{"compound": "Si0.5Ge0.5/Si0.90625Sn0.09375 on Si0.90625Sn0.09375(001)", "method": "HSE06 with spin–orbit coupling", "electron barrier from the first layer into the second [eV]": -0.252, "hole barrier from the first layer into the second [eV]": 0.131, "calculated first layer's gap [eV]": 0.974}
{"compound": "AlAs/AlAs1−xSbx (x = 0.3125) heterojunction on AlAs(001)", "method": "HSE06 with spin–orbit coupling", "electron barrier from the first layer into the second [eV]": -0.0407, "hole barrier from the first layer into the second [eV]": -0.629, "calculated first layer's gap [eV]": 1.99, "calculated second layer's gap [eV]": 1.32}
{"compound": "Si1−xGex (x = 0.0625)/Si0.6875Ge0.28125Sn0.03125 heterojunction on Si0.75Ge0.25(001)", "method": "HSE06 with spin–orbit coupling", "electron barrier from the first layer into the second [eV]": 0.196, "hole barrier from the first layer into the second [eV]": -0.252, "calculated first layer's gap [eV]": 0.978, "calculated second layer's gap [eV]": 0.921}
{"compound": "InxGa1−xAs (x = 0.25)/InxGa1−xAs (x = 0.375) heterojunction on InP(001)", "method": "HSE06 with spin–orbit coupling", "electron barrier from the first layer into the second [eV]": -0.0519, "hole barrier from the first layer into the second [eV]": 0.0450, "calculated first layer's gap [eV]": 0.609, "calculated second layer's gap [eV]": 0.602}